Hf3AlN (Cmcm) by DFT (PBE) => longest distance from N to its first shell of neighbours 2.274 Å